* Ta2VSi2 (P4/mbm): PET-OMat-S (machine-learned potential) bulk modulus 200 GPa
* SnO2 (Pnma), (100) surface, 9.2 Å film: HSE06 hybrid DFT mean distance to the nearest neighbour 2.011 Å, distance between the film's outermost nuclei 8.384 Å, shortest distance between two atoms 1.973 Å
* Au2In2SnBi (R3m, rhombohedral), (11-20) face, 9.3 Å thick: r²SCAN+SOC (remark: doubtful: it includes the strain energy of another functional's geometry) surface energy 0.55 J/m2
* ZnIn2Se3S (Cm, monoclinic): GGA-PBEsol mean distance from Se to its 3 nearest neighbours 2.554 Å, mean distance from S to its 3 nearest neighbours 2.440 Å